Calculated properties

MN15-L gives barium magnesium bismuth fluoride (BaMgBiF) (P4/nmm) (remark: doubtful) a harmonic mean of the directional hole effective masses of 0.379 m_e.